Calculated properties

With HSE06 on r²SCAN+rVV10 geometries, we obtain for HfO2:Al (Pca2₁, 6.25% cation-site substitution, 1.56% of O sites vacant for charge balance) ((001) film at 0% biaxial strain, one quasi-random Hf30Al2O63 cell, uniform polarization reversal with the polar and spacer layers swapping roles) (remark: not checked against measurements) a ferroelectric switching barrier of 42.6 meV per formula unit.
With r2SCAN, we obtain for Hf0.5Zr0.5O2:Y (Pca2₁, 6.25% cation-site substitution, 1.56% of O sites vacant for charge balance) ((111) film at -2% biaxial strain, one quasi-random Hf15Zr15Y2O63 cell, lowest unconstrained path found for polarization reversal in 32 formula units) (remark: not checked against measurements) a ferroelectric switching barrier of 34.2 meV per formula unit.
Calculations on HfO2:Sr (Pca2₁, 3.12% cation-site substitution, 1.56% of O sites vacant for charge balance) ((111) film at -3% biaxial strain, one quasi-random Hf31SrO63 cell, uniform polarization reversal with oxygen crossing the cation planes, through Pbcm) with r²SCAN+rVV10 (remark: not checked against measurements) yield a ferroelectric switching barrier of 130.3 meV per formula unit, an energy of the switched state relative to the initial state, with the dopant sites unchanged of -3.0 meV per formula unit, a P_sp (half the switching charge along c) of 62.8 μC/cm2 and a spontaneous polarization P_s perpendicular to the film plane of 37.9 μC/cm2.
Calculations on ZnO (wurtzite), Mg content 33.3% of cation sites ((0001) film at -2% biaxial strain, one quasi-random Zn32Mg16O48 cell, lowest unconstrained path found for polarization reversal in 48 formula units) with r²SCAN+rVV10 (remark: not checked against measurements) yield a ferroelectric switching barrier of 68.3 meV per formula unit.
With PBEsol, we obtain for ZnO (wurtzite), Be content 33.3% of cation sites (stress-free, one quasi-random Zn32Be16O48 cell, lowest unconstrained path found for polarization reversal in 48 formula units) (remark: not checked against measurements) a ferroelectric switching barrier of 51.7 meV per formula unit.
Calculations on ZrO2:Al (Pca2₁, 6.25% cation-site substitution, 1.56% of O sites vacant for charge balance) ((001) film at -3% biaxial strain, one quasi-random Zr30Al2O63 cell, uniform polarization reversal with oxygen crossing the cation planes, through Pbcm) with r²SCAN+rVV10 (remark: not checked against measurements) yield a ferroelectric switching barrier of 97.1 meV per formula unit, an energy of the switched state relative to the initial state, with the dopant sites unchanged of 17.2 meV per formula unit and a P_sp (half the switching charge along c) of 65.7 μC/cm2.
With PBEsol, we obtain for (Li, Zr)-codoped w-GaN with Li on 4.17% and Zr on 8.33% of cation sites (stress-free, one quasi-random Ga42Zr4Li2N48 cell, uniform polarization reversal through the layered hexagonal structure) (remark: not checked against measurements) a ferroelectric switching barrier of 342.4 meV per formula unit, an energy of the switched state relative to the initial state, with the dopant sites unchanged of -0.5 meV per formula unit and a P_sp (half the switching charge along c) of 128.6 μC/cm2.
Calculations on polar orthorhombic Hf0.5Zr0.5O2 (space group 29) with a cation-site Ti fraction of 6.25% ((111) film at -3% biaxial strain, one quasi-random Hf15Zr15Ti2O64 cell, uniform polarization reversal with the polar and spacer layers swapping roles) with r2SCAN (remark: not checked against measurements) yield a ferroelectric switching barrier of 24.2 meV per formula unit, an energy of the switched state relative to the initial state, with the dopant sites unchanged of -0.3 meV per formula unit and a P_sp (half the switching charge along c) of 58.4 μC/cm2.
Calculations on Ca- and Nb-codoped o-Hf0.5Zr0.5O2 (Pca2₁), Ca at 6.25% and Nb at 12.5% of the cation sublattice (stress-free, one quasi-random Hf13Zr13Nb4Ca2O64 cell, lowest unconstrained path found for polarization reversal in 32 formula units) with r²SCAN+rVV10 (remark: not checked against measurements) yield a ferroelectric switching barrier of 35.5 meV per formula unit.
Calculations on wurtzite ZnO with Sr on 25% of the cation sites (stress-free, one quasi-random Zn36Sr12O48 cell, lowest unconstrained path found for polarization reversal in 48 formula units) with HSE06 on r²SCAN+rVV10 geometries (remark: not checked against measurements) yield a ferroelectric switching barrier of 28.5 meV per formula unit.
Calculations on polar orthorhombic (Pca21) HfO2 with Ce on 25% of the cation sites (stress-free, one quasi-random Hf24Ce8O64 cell, uniform polarization reversal with oxygen crossing the cation planes, through Pbcm) with HSE06 on r²SCAN+rVV10 geometries (remark: not checked against measurements) yield a ferroelectric switching barrier of 179.7 meV per formula unit.
Calculations on Al0.67Sc0.33N (wurtzite), La content 16.7% of cation sites ((0001) film at +2% biaxial strain, one quasi-random Al24Sc16La8N48 cell, uniform polarization reversal through the layered hexagonal structure) with r2SCAN (remark: not checked against measurements) yield a ferroelectric switching barrier of 183.6 meV per formula unit, an energy of the switched state relative to the initial state, with the dopant sites unchanged of 8.2 meV per formula unit and a P_sp (half the switching charge along c) of 84.0 μC/cm2.
With r2SCAN, we obtain for HfO2:Y (Pca2₁, 12.5% cation-site substitution, 3.12% of O sites vacant for charge balance) (stress-free, one quasi-random Hf28Y4O62 cell, lowest unconstrained path found for polarization reversal in 32 formula units) (remark: not checked against measurements; its saddle is one of uniform reversal) a ferroelectric switching barrier of 36.1 meV per formula unit.
With PBEsol, we obtain for Al0.83Sc0.17N (wurtzite), Lu content 12.5% of cation sites (stress-free, one quasi-random Al34Sc8Lu6N48 cell, lowest unconstrained path found for polarization reversal in 48 formula units) (remark: not checked against measurements) a ferroelectric switching barrier of 56.3 meV per formula unit.
With HSE06 on r²SCAN+rVV10 geometries, we obtain for Al0.67Sc0.33N (wurtzite), La content 8.33% of cation sites ((0001) film at -3% biaxial strain, one quasi-random Al28Sc16La4N48 cell, lowest unconstrained path found for polarization reversal in 48 formula units) (remark: not checked against measurements) a ferroelectric switching barrier of 48.5 meV per formula unit.
With LDA, we obtain for ZrO2:Ca (Pca2₁, 3.12% cation-site substitution, 1.56% of O sites vacant for charge balance) ((111) film at +1% biaxial strain, one quasi-random Zr31CaO63 cell, uniform polarization reversal with oxygen crossing the cation planes, through Pbcm) (remark: not checked against measurements) a ferroelectric switching barrier of 140.7 meV per formula unit, an energy of the switched state relative to the initial state, with the dopant sites unchanged of -0.3 meV per formula unit and a P_sp (half the switching charge along c) of 66.7 μC/cm2.
With r²SCAN+rVV10, we obtain for ZnO (wurtzite), Be content 16.7% of cation sites (stress-free, one quasi-random Zn40Be8O48 cell, lowest unconstrained path found for polarization reversal in 48 formula units) (remark: not checked against measurements) a ferroelectric switching barrier of 57.1 meV per formula unit.
With LDA, we obtain for polar orthorhombic (Pca21) ZrO2 with Ti on 6.25% of the cation sites ((001) film at -2% biaxial strain, one quasi-random Zr30Ti2O64 cell, uniform polarization reversal with the polar and spacer layers swapping roles) (remark: not checked against measurements) a ferroelectric switching barrier of 39.8 meV per formula unit, an energy of the switched state relative to the initial state, with the dopant sites unchanged of 0.0 meV per formula unit and a P_sp (half the switching charge along c) of 63.1 μC/cm2.
Calculations on wurtzite-type AlN with Sc substituting 16.7% of the cations in c-axis-oriented columns (stress-free, Al40Sc8N48 cell, uniform polarization reversal through the layered hexagonal structure) with r²SCAN+rVV10 (remark: not checked against measurements) yield a ferroelectric switching barrier of 166.9 meV per formula unit and an energy of the switched state relative to the initial state, with the dopant sites unchanged of 0.0 meV per formula unit.
Calculations on ZrO2:Gd (Pca2₁, 6.25% cation-site substitution, 1.56% of O sites vacant for charge balance) ((001) film at +2% biaxial strain, one quasi-random Zr30Gd2O63 cell, uniform polarization reversal with the polar and spacer layers swapping roles) with r2SCAN (remark: not checked against measurements) yield a ferroelectric switching barrier of 9.8 meV per formula unit, an energy of the switched state relative to the initial state, with the dopant sites unchanged of -3.6 meV per formula unit and a P_sp (half the switching charge along c) of 38.1 μC/cm2.
Calculations on polar orthorhombic (Pca21) HfO2 with Ce on 6.25% of the cation sites ((111) film at +1% biaxial strain, one quasi-random Hf30Ce2O64 cell, uniform polarization reversal with oxygen crossing the cation planes, through Pbcm) with r²SCAN+rVV10 (remark: not checked against measurements) yield a ferroelectric switching barrier of 172.3 meV per formula unit, an energy of the switched state relative to the initial state, with the dopant sites unchanged of -3.1 meV per formula unit, a P_sp (half the switching charge along c) of 70.6 μC/cm2 and a spontaneous polarization P_s perpendicular to the film plane of 40.7 μC/cm2.
Calculations on polar orthorhombic HfO2 (space group Pca2₁) (stress-free, uniform polarization reversal with oxygen crossing the cation planes, through Pbcm) with r2SCAN (remark: not checked against measurements) yield a ferroelectric switching barrier of 182.0 meV per formula unit and a P_sp (half the switching charge along c) of 69.3 μC/cm2.
Calculations on Hf0.5Zr0.5O2 in the polar orthorhombic Pca2_1 structure with La replacing 3.12% and Sc replacing 3.12% of the cations, charge-balanced by vacancies on 1.56% of the O sites (stress-free, one quasi-random Hf15Zr15LaScO63 cell, uniform polarization reversal with the polar and spacer layers swapping roles) with r²SCAN+rVV10 (remark: not checked against measurements; another path to the same state is lower) yield a ferroelectric switching barrier of 95.3 meV per formula unit.
Calculations on AlN (wurtzite), Yb content 33.3% of cation sites (stress-free, one quasi-random Al32Yb16N48 cell, uniform polarization reversal through the layered hexagonal structure) with r²SCAN+rVV10 (remark: not checked against measurements) yield a ferroelectric switching barrier of 179.6 meV per formula unit, an energy of the switched state relative to the initial state, with the dopant sites unchanged of 1.8 meV per formula unit and a P_sp (half the switching charge along c) of 107.7 μC/cm2.